Simulation summary

HISS predicts that Y2OS2 (P4/nmm) has a calculated band-gap energy of 0.89 eV.
BEEF-vdW gives OPU (P4/nmm) (remark: doubtful) a calculated band-gap energy of 0.00 eV.
r²SCAN gives Cu2Ni3Sn2 (C2/m) (+0.75% biaxial strain in the (001) plane) a calculated band-gap energy of 0.00 eV.
MS-B86bl predicts that MgNi₇ (Fm-3m) has a calculated band-gap energy of 0.00 eV.
r²SCAN predicts that AsMn₂Na₃O₆ (C2/m) has a calculated band-gap energy of 1.03 eV.
HSE predicts that palmierite-type Ba₃Nb₂O₈ (R-3m) has a calculated band-gap energy of 6.17 eV.
r²SCAN gives Ba₂GeO₆Sn (P4/mmm) (in the unit cell of Ba₂SnPbO₆) a calculated band-gap energy of 0.00 eV.
r²SCAN predicts that Rb3MnO4 (I-42m) (at 2 GPa) has a calculated band-gap energy of 1.92 eV.